formula; case; functional; remark; thermodynamically stable charge state for all Fermi levels in the GaN gap [e]
O-on-N substitution close to the Al2SiO5/GaN(0001) heterointerface; 4.1 Å into the GaN from interface 1, the Ga face, (0001), of GaN against Al2SiO5; r²SCAN; "one site in one model; shallow levels aren't counted"; 1
an N vacancy with added Cl near the interface of pseudomorphic Al0.25Ga0.75N on GaN(0001); 1.6 Å into the GaN from interface 1, the Ga face, (0001), of GaN against Al0.25Ga0.75N; r²SCAN; "one site in one model; shallow levels aren't counted"; 2
N_3≡Mg configuration, Mg substituting for the dangling-bond Ga, near the interface of SiO2 on the polar GaN faces; 0.7 Å into the GaN from interface 1, the Ga face, (0001), of GaN against SiO2; HSE06; "one site in one model; shallow levels aren't counted"; 0.00